At the PBE level, the (100) TiHfO4 surface in P-421m (7.1 Å thick film) shows a mean nearest-neighbor separation of 1.916 angstrom, a film thickness t from the outermost nuclear positions of 6.771 angstrom and a shortest interatomic contact of 1.812 angstrom.